1. clean W(110) surface, surface W atom (bonded to 10 W, and to F of the adsorbate; level with the adsorbate-free surface's top heavy atom; one of 3 alike) beside reacted HF (split into F (on W) and H (on W)), adsorbate coverage of 0.88 per nm²: PBEsol ΔSCF on r2SCAN+rVV10 geometries (remark: its lab check passed, but had no case like this; other products may be lower) W 4f7/2 BE (vs. E<sub>F</sub>, one-point calibration to experiment) 31.35 eV, W 4f7/2 relative binding energy (substrate line set to zero) -0.04 eV